compound  system  theory  remark  Hf 4f7/2 core-level shift with respect to the substrate line [eV]  initial-state Hf 4f7/2 chemical shift referenced to the substrate signal [eV]  final-state contribution to the Hf 4f7/2 core-level shift relative to the substrate peak [eV]
hydroxylated m-HfO2(001) at a bridging OH coverage of 7.6 nm⁻²  surface Hf atom (bonded to 6 O, and to S of the adsorbate; 1.1 Å below the adsorbate-free surface's top heavy atom) beside intact adsorbed EtSH, coverage 0.95 × 10¹⁴ cm⁻²  r2SCAN ΔSCF on r2SCAN+rVV10 geometries  its lab check passed, but had no case like this; less sure for a transition metal in a compound  -0.06  -0.18  0.12